DFT results

1. rearranged form of amorphous HfO2 with F, recoil ejection of O from the surface, kick along the outward normal to the O atom, which has 2 O-Hf bonds to the surface and lies 2.49 Å below the highest atom, 1.19 nm² cell at 0 K, one trajectory after a recoil of 13.32 eV: r2SCAN molecular dynamics (remark: a learned potential made the glass) potential energy gained by the system at time 4.33 fs 1.49 eV, potential energy gained by the system at time 9.06 fs 3.97 eV, potential energy gained by the system at time 13.57 fs 6.36 eV, potential energy gained by the system at time 20.06 fs 8.33 eV, potential energy gained by the system at time 27.84 fs 9.36 eV, potential energy gained by the system at time 35.35 fs 9.82 eV
2. initially bare Cu(111), then modified (added Cl: 9.1 per nm²), recoil ejection of Cu from the surface, kick along the outward normal to the Cu atom, which has 9 Cu-Cu and 3 Cu-Cl bonds to the surface and lies 1.60 Å below the highest atom, 0.66 nm² cell at 0 K, one trajectory after a recoil of 7.485 eV: r2SCAN molecular dynamics potential energy gained by the system at time 87.12 fs 3.42 eV, potential energy gained by the system at time 105.53 fs 4.31 eV, potential energy gained by the system at time 123.95 fs 5.04 eV, potential energy gained by the system at time 150.29 fs 5.56 eV, potential energy gained by the system at time 181.55 fs 6.05 eV
3. H/Si(100)-(2×1) (two H per dimer, one on each atom), one impact of a neutral 25 eV Ne atom, incident along the normal, on a line that passes 1.92 Å from Si 1.2 Å below the top and 0.14 Å from Si 2.5 Å below the top, slab at 0 K, depths below the host's highest atom, negative above it: r2SCAN molecular dynamics (remark: one trajectory, not a mean) potential energy gained by the system at time 0.8 fs -0.01 eV, potential energy gained by the system at time 5 fs 0.00 eV, potential energy gained by the system at time 9.2 fs 0.09 eV, potential energy gained by the system at time 13.5 fs 0.59 eV, potential energy gained by the system at time 17.8 fs 2.59 eV, potential energy gained by the system at time 22.4 fs 7.88 eV
4. bare α-quartz SiO2(0001) surface, its dangling bonds closed by Si–O–Si bridges, with HF added (4.9 per nm²), recoil ejection of Si(OH)2 from the surface, kick along the outward normal to the group Si(OH)2 as a whole, which has 2 Si-O bonds to the surface and whose Si lies 1.32 Å below the highest atom, 1.44 nm² cell at 0 K, one trajectory after a recoil of 19.47 eV: r2SCAN molecular dynamics potential energy gained by the system at time 6.94 fs 2.46 eV, potential energy gained by the system at time 14.11 fs 5.58 eV, potential energy gained by the system at time 23.1 fs 8.61 eV, potential energy gained by the system at time 34.56 fs 11.34 eV, potential energy gained by the system at time 54.28 fs 11.52 eV, potential energy gained by the system at time 81.61 fs 13.59 eV